Calculated properties

[r2SCAN+U] ferrous titanate (Cc): energy above the ground-state hull = 25 meV atom⁻¹, ρ_calc = 4.79 g cm⁻³ [experiment: FeTiO3 (rhombohedral, R-3): density 4.72 g/cm³ (298 K)]
[HSE06+SOC] K4PbO4 (P-1), electrons as charge carriers: Seebeck coefficient S at T = 600 K and doping concentration 1e+18 cm⁻³ = -506 μV K⁻¹, Seebeck coefficient S at T = 600 K and doping concentration 1e+19 cm⁻³ = -311 μV K⁻¹, Seebeck coefficient S at T = 600 K and doping concentration 1e+20 cm⁻³ = -134 μV K⁻¹